Calculated properties

1. In4BiSb3O8 (space group R-3m, #166): PBEsol (remark: doubtful: the cell and its end members may not have kept one structure) energy relative to the composition-weighted average of InBiO2 and InSbO2 in their R-3m forms -1.450 meV per atom